DFT results

Compound & Space group & Case & Theory & Remark & Result \\
\hline
GaAs & F-43m, No. 216 & Ge on As's site at the As core of the perfect 60° dislocation, Burgers vector 1/2⟨110⟩, line along ⟨110⟩, glide plane (111), core structure: glide set, with a 5/7 ring and a single period, one defect per 16.0 Å of line & HSE06 on r2SCAN geometries & the same calculation in r2SCAN missed its lab check in Si; includes the potential of a charged line, which depends on the cell & binding energy to the dislocation (positive = attractive) at a Fermi level 0.17 eV above the VBM 1.78 eV; binding energy to the dislocation (positive = attractive) at a Fermi level 1.08 eV above the VBM 0.25 eV \\
a-HfO2 surface at a coverage of 6.7 OH/nm² & - & band of the bend of OH bonded to two Hf (the 3rd highest in wavenumber of 5 such; one mode per cell) at the reacting site before the step O-HfCl3* + H2O → O-HfCl2(OH)* + HCl (earlier: HfCl4 binds at O-H and loses Cl as HCl), 1.2 nm² supercell & r2SCAN+rVV10 & not checked against measurements; one small patch, and a learned potential made the glass & I_IR per cell (E ⊥ surface) 49 km/mol \\
carbon dangling bond with three silicon back bonds near the interface between SiO2 and the polar surfaces of 4H-SiC & - & 0.8 Å into the 4H-SiC from interface 2, the C face, (000-1), of 4H-SiC against SiO2, total charge 0, reaction: C-H + NH3 → C-NH2 + H2 & RPBE + transition-state theory with a kT/h prefactor & one path at one site in one model; not checked against measurements & log10 of the ZPE-corrected forward rate constant in s⁻¹ at 125 °C -45.0; log10 of the ZPE-corrected forward rate constant in s⁻¹ at 400 °C -21.1; log10(k_rev/s⁻¹) with zero-point energy correction at 125 °C -28.0; log10(k_rev/s⁻¹) with zero-point energy correction at 400 °C -11.0 \\
α-Si3N4 & - & Ti_Si, Wyckoff position 6c, coordinated by 4 N at an average distance of 1.74 Å & r²SCAN & - & nearest-neighbor Ti-N distance (charge state -3) 1.99 Å; Δr(Ti) from the lattice site, q = -3 0.35 Å \\
CO-precovered Ru(0001) (5.9 CO per nm²) with adsorbed CH2OH & - & 1.02 nm² surface supercell & rev-vdW-DF2 & this method missed its lab check on clean surfaces & formation energy w.r.t. CH4(g) + H2O(g) + H2(g) 0.61 eV; coverage-induced change in adsorption energy from the clean surface (positive if weaker) -0.17 eV \\
HfB2 & P6/mmm, No. 191 & AlB2 structure, sheared on the (10-10) plane in the [-12-10] direction, all other stresses zero & r²SCAN & - & d_min(B–B) at peak stress (neighbor pairs of the unstrained lattice) 1.66 Å; longest B–B bond length at peak stress (bonds as defined in the unstrained crystal) 2.21 Å; smallest hafnium–boron separation at maximum stress between atoms that were neighbours at zero strain 2.44 Å; maximum Hf–B bond length at peak stress (bonds as defined in the unstrained crystal) 2.61 Å \\
the gas-phase ligand exchange MoBr4 + Al(CH3)3 → Mo(CH3)Br3 + Al(CH3)2Br & - & - & ωB97M-V//ωB97X-D3(BJ) & not checked against measurements & reaction enthalpy ΔH_r (298 K) -54.8 kJ/mol; reaction Gibbs free energy (T = 100 °C, p = 1 bar) -62.4 kJ/mol; reaction Gibbs free energy (T = 200 °C, p = 1 bar) -65.2 kJ/mol; reaction Gibbs free energy (T = 300 °C, p = 1 bar) -68.2 kJ/mol; reaction Gibbs free energy (T = 400 °C, p = 1 bar) -71.4 kJ/mol \\
4H-SiC & - & Be_Si–Ge_Si center, 4H phase, net charge -1, total spin 1/2, both on silicon h sites, approximate point group C1 & PBEsol on HSE06 geometries & - & total beryllium spin population 0.05 electrons; total carbon spin population 0.88 electrons; total germanium spin population 0.01 electrons; total silicon spin population 0.06 electrons \\
amorphous In-Ga-Zn-O (In:Ga:Zn = 2:3:1) & - & O atom (bonded to 2 In and 1 Ga at 2.09 Å), quenched sample no. 4, free of defects & LAK on r2SCAN geometries & such values missed their lab check; a learned potential made the glass & ¹⁷O quadrupolar coupling constant C_Q 3.94 MHz \\
isolated Ta adatom on strained Cu(111) (in-plane ε_xx = ε_yy = −3%) & - & - & r2SCAN+rVV10 & not checked against measurements & hopping barrier along the easiest diffusion direction 0.035 eV \\
cation-codoped polar orthorhombic ZrO2 containing La (6.25% of cation sites) and Nb (6.25% of cation sites) & - & (001)-oriented film at +2% epitaxial strain, biaxial, one Zr28La2Nb2O64 special quasirandom structure, uniform switching in which polar layers become spacers and vice versa & r2SCAN+rVV10 & this method missed its lab check; the path passes a structure below both polar states; real films switch at far lower fields & homogeneous-switching coercive field from the path's steepest slope, forward 14.0 MV/cm; intrinsic switching field from the maximum slope of the energy path, backward 17.6 MV/cm \\
clean α-Al2O3(0001) surface & - & C atom (bonded to 2 H and 2 F) of intact adsorbed CH2F2, adsorption density 0.73 nm⁻² & r2SCAN ΔSCF on r2SCAN+rVV10 geometries & not checked against measurements & C 1s core-level shift in the initial-state approximation, referenced to C with 2 H and 2 F bonded neighbours in gaseous CH2F2 0.83 eV \\
bond-breaking step (CH3)3CNH2* → CH3C(CH2)(CH3)NH2* + hydrogen adatom on molybdenum (110) with a preadsorbed (CH3)3CN density of 2.9 nm⁻² & - & 1.75 nm² surface supercell & r2SCAN+rVV10//rev-vdW-DF2 & the same calculation in rev-vdW-DF2 missed its lab check on clean surfaces' barriers & activation energy from the adsorbed reactant 0.78 eV; transition-state energy referenced to the vapor-phase reactant 0.23 eV \\
amorphous InGaO_x (In/Ga = 1/1) & - & H atom (of a hydroxyl; nearest O at 1.007 and 1.60 Å; its O has Ga at 1.92 Å (which has 4 O), In at 2.14 Å (5 O)) at interstitial H (charge -1; as a hydroxyl; nearest metals Ga at 2.3 Å, Ga at 2.5 Å, In at 2.5 Å, In at 3.2 Å and In at 3.2 Å) & LAK on r2SCAN geometries & such values missed their lab check, which had only other elements; a learned potential made the glass; metals trap two of the electrons, and in HSE06 such forms are almost never as stable as charge +1; includes a lasting rearrangement of the glass & electric quadrupole coupling constant C_Q of the ²H nucleus 0.168 MHz; asymmetry parameter of the nuclear quadrupole interaction 0.19 \\
amorphous In-Ga-Zn-O (In:Ga:Zn = 4:1:1) & - & In atom (bonded to 6 O; 2.71 Å from the defect) at an O vacancy holding two H (charge +2; as one H on metal and a hydroxyl; the missing O was bonded to 3 In and 1 Zn; nearest metals In at 2.1 Å, In at 2.3 Å, Zn at 2.3 Å, In at 2.6 Å and Ga at 3.3 Å) & r²SCAN & such values missed their lab check, which had only other elements; a learned potential made the glass & ¹¹⁵In nuclear quadrupole coupling constant (C_Q) -146 MHz; asymmetry parameter of the nuclear quadrupole interaction 0.62 \\
(2×1) reconstruction of clean Si(001) & - & reaction AlCl3(g) → AlCl2* + Cl* (dissociative adsorption; the two halves go to the two atoms of one dimer) at whichever two nearby dimer atoms give the lowest path (bare Si and bare Si), 2.36 nm² surface cell & HSE06-D3(BJ)//r2SCAN+rVV10 & its k-points omit Γ, so the gap may be too wide & calculated HOMO–LUMO gap of the thin slab before reaction (including surface states) 0.94 eV; highest occupied level of the slab relative to the vacuum level before the reaction -5.49 eV; slab ε_LUMO referenced to the vacuum level (before reaction) -4.55 eV; calculated thin-slab E_g including surface states in the adsorbed-product state 1.00 eV \\
addition MoOCl3(g) + Si2H6(g) → Mo(SiH3O)(SiH3)Cl3(g) & - & - & PBE0-D3(BJ)//ωB97X-D3(BJ) (ωB97X-V for some structures) & not checked against measurements & 298 K activation enthalpy for the doublet channel measured from the separated-reactant asymptote 65.2 kJ/mol \\
AlF3 on Rh(100) & - & - & rev-vdW-DF2 & this method missed its lab check on binding energies & adsorption free energy in the harmonic approximation at 200 °C and 10 Pa -0.16 eV; adsorption free energy in the harmonic approximation at 300 °C and 10 Pa 0.07 eV; adsorption free energy in the harmonic approximation at 400 °C and 10 Pa 0.30 eV \\
bulk AlF3 crystal & R-3c & etch reaction AlF3(s) + 2 CF3COOH(g) → AlF(CF3COO)2(g) + 2 HF(g) & r2SCAN+rVV10 & - & overall reaction energy, normalized per atom removed 3.34 eV \\
amorphous In2O3 & - & metal atom (of those within 4 Å) whose 1s level changes most at interstitial H (charge +1) & HSE06 ΔSCF on r2SCAN geometries & not checked against measurements; a learned potential made the glass; without the cell's charged background, about 0.2 eV higher per unit of positive charge; some sites aren't minima in HSE06; some sites include a lasting rearrangement of the glass & mean shift in In 3d core-electron binding energy (ΔCEBE) across 29 sites where the atom is indium, measured from that element's average in the defect-free film 0.28 eV; In 3d BE shift vs. the defect-free film's In mean (lowest of 29 In sites) -0.14 eV; In 3d core-level binding energy shift relative to the In average in the defect-free film (maximum over 29 sites where the atom is In) 0.93 eV; average In 3d chemical shift for indium bonded to 5 O (13 sites, relative to the mean indium binding energy in the defect-free film) 0.31 eV; average In 3d chemical shift for indium bonded to 6 O (14 sites, relative to the mean indium binding energy in the defect-free film) 0.20 eV \\
single Au atom adsorbed on the Ir(111) surface at a biaxial tensile strain of 1.5% & - & - & r2SCAN+rVV10 & the program warned about an electronic state & ΔE(hcp − fcc) 0.087 eV \\
orthorhombic Ta3N5 & - & Fe_i, Δμ_i = 0 for all elements, relative to the elemental phases & r2SCAN with HSE06 band edges & a lower state may be missing; not checked against measurements & defect formation energy at mid-gap 0.07 eV; thermodynamically stable charge state at E_F = E_VBM + E_g/2 2 e \\
ZnInGaO4 & R3m, No. 160 & Sn_Ga, ordered model, q = +1, n_def = 1×10²⁰ cm⁻³, without phonon-carrier scattering & r2SCAN + T-matrix and Boltzmann transport & this method missed its lab check on dopants that give free carriers; the defect's scattering is probably a little low; the real, disordered material conducts heat much less well & c-axis lattice thermal conductivity κ_L at 300 K 16.6 W/m-K \\
single Cl adatom on the Au(100) surface & - & - & RPBE & the same calculation in r2SCAN+rVV10 missed its lab check on barriers & hopping barrier along the easiest diffusion direction 0.152 eV \\
(101) surface of α-cristobalite SiO2 with 4.9 Q³ silanols/nm² & - & band of the antisymmetric C-H stretch of CH2 bonded to C and Ru (2 modes per cell) at the reacting site after the step O-H* + Ru(EtCp)(dmpd) → O-Ru(dmpd)* + EtCpH (dmpd = 2,4-dimethylpentadienyl), 1.6 nm² supercell & r2SCAN+rVV10 & such values missed their lab check in r2SCAN+rVV10; the product may have lower forms & intensity-weighted band centre (harmonic) 3153 cm-1; anharmonicity-corrected wavenumber (Morse model) 3021 cm-1; ω_harm (D in place of H) 2345 cm-1 \\
PSG with a cation fraction P/(P + Si) of 1/9 (model Si32P4O74) & - & reaction P=O + HCl → P(Cl)-OH of one molecule with one P=O bond, at one 1.45 Å bond picked for a low transition state, with the attacked P bonded to 4 O, and the double bond's O to 1 P, in the product & r2SCAN+rVV10 & the glass is a bond-switching model & length from the attacked P to the double bond's O 1.62 Å; internuclear distance r between the attacked phosphorus and the chlorine of the attacking molecule 2.21 Å; distance between the Cl of the molecule and the transferred H 2.53 Å; distance between the O of the double bond and the transferred H 1.00 Å \\
amorphous In-Ga-Zn-O (In:Ga:Zn = 3:1:2) & - & O atom (bonded to 2 In and 1 Zn; 2.77 Å from the defect) at an O vacancy with one H 2.8 Å away (charge -1; as H on metal; the missing O was bonded to 2 In, 1 Ga and 1 Zn; the metals nearest to the vacant site are In at 1.5 Å, In at 2.1 Å, Zn at 2.2 Å, Ga at 2.2 Å and Ga at 3.4 Å) & r²SCAN & not checked against measurements; a learned potential made the glass; metals trap two of the electrons, and in HSE06 such forms are almost never as stable as charge +1; without the cell's charged background, about 0.2 eV higher per unit of positive charge; with the core hole its sign may differ & initial-state contribution to the O 1s binding energy shift from the average over O atoms in the defect-free film -0.52 eV; O 1s binding energy shift in the initial-state approximation, relative to the same atom without the defect 0.13 eV \\
La_Hf at the 180° domain wall on (010) in polar orthorhombic Hf0.5Zr0.5O2 (space group Pca2_1) & - & tetragonal pattern kept, polar layers in register, cations ordered in planes alternating along c, -2% biaxial strain across the polar axis, charge -1, defect at (0, 0, 0) of the non-polar parent cell, one defect per 53 Å² of wall & HSE06 on r2SCAN+rVV10 geometries & not checked against measurements; uncorrected for its images' field, which can attract the wall & energy difference between the two domains (absolute value) 0.012 eV \\
c-BN & - & Si_B–V_N center, charge +1, spin 1/2, about Cs symmetry, nucleus: N with 4 B at 1.55 to 1.57 Å, 1.55 Å from the atom with the most spin, mean of 2 alike & DD-PBE0 on HSE06 geometries & - & a_iso(¹⁴N) 7.15 MHz; nitrogen-14 anisotropic hyperfine parameter (A∥ − a)/2 1.40 MHz; ¹⁴N quadrupole coupling constant e²qQ/h 0.39 MHz; net unpaired spin inside the atomic Voronoi polyhedron 0.021 electrons \\
aqueous Ge-O scission with H3PO4 as the etching species (Ge(OGeH3)(OH)2-OGeH3 cluster for GeO2) & - & with 3 extra explicit water molecules and 1 M etchant, via an associative route & ωB97M-V/SMD//B3LYP-D4 & this method missed its lab check; in ωB97M-V/SMD it lies below a neighboring minimum, so is no barrier from that side & Gibbs energy of activation for TS1 measured from the separated reactants (Ge-O formation and H transfer, 25 °C) 24.0 kJ/mol \\
free-standing Hf0.5Zr0.5O2 slab (parent phase: polar orthorhombic Pca21, orientation: (100), cation layers: 6) & - & polar axis c, alternate Hf and Zr planes, termination 1 × (3 O → 2 N) on each side per 26 Å² cell & r2SCAN on r2SCAN+rVV10 geometries & not checked against measurements & vacuum level (VL) offset of the +P face with respect to the −P face -0.14 eV \\
wurtzite GaN & - & Pd_Ga, neutral defect with 3 unpaired electrons, concentration 1 × 10²⁰ cm⁻³ & HSE06 (partly with r2SCAN force constants) + T-matrix and Boltzmann transport & the same calculation in r2SCAN missed its lab check; leaves out scattering by the defect's spin or reorientation & average defect scattering rate of 1 THz phonons from the force-constant difference alone 0.028 ns⁻¹; average defect scattering rate of 1.5 THz phonons from the force-constant difference alone 0.16 ns⁻¹; average defect scattering rate of 2 THz phonons from the force-constant difference alone 0.60 ns⁻¹; average defect scattering rate of 3 THz phonons from the force-constant difference alone 6.9 ns⁻¹; average defect scattering rate of 4 THz phonons from the force-constant difference alone 79 ns⁻¹; average defect scattering rate of 6 THz phonons from the force-constant difference alone 39 ns⁻¹ \\